Simulation summary

Compound; Space group; System; Theory; Remark; Result
Bi1 N2 Sc4 Sn1; P-6m2; -; LDA; -; near-Fermi-level density of states (DOS, window half-width ≈ 0.4 eV) 0.446 states/eV per atom
Pd2Bi; P-62m; -; r2SCAN; -; heat of formation -0.19 eV atom⁻¹
Cu5 Ru1; Pm; -; r2SCAN; -; ΘD (elastic) 364.8 K
La2Rh3Al; R-3m; neutral La vacancy, 24-atom cell; OFR2; -; near-Fermi-level density of states (DOS, window half-width ≈ 0.4 eV) 0.478 states/eV per atom
Cu1 Eu1 Sb1; P63/mmc; neutral Sb interstitial (Sb_i), 24-atom cell, from the pure elements; HSE06; doubtful: it includes the strain energy of another functional's geometry; formation enthalpy 4.03 eV
Ag1 As1 Li2 S4; I-42m; -; GAM; doubtful: it includes the strain energy of another functional's geometry; heat of formation -0.53 eV atom⁻¹
(10-10)-oriented Al3 Ge2 Mg3 Pt1 surface; P-62m; 5.8 Å film; HSE06; doubtful: it includes the strain energy of another functional's geometry; E_surf 1.05 J m-2
Cd2Zn5S5Se2; R3m; neutral Zn vacancy (site 1 of 5), 42-atom cell; r2SCAN+D3(BJ)-ATM; doubtful: the moment doesn't fit the electron count, so bands are partly filled on this k-mesh; "total spin moment per cell 0.985 μB; largest single-site spin moment (m_max) 0.142 μB"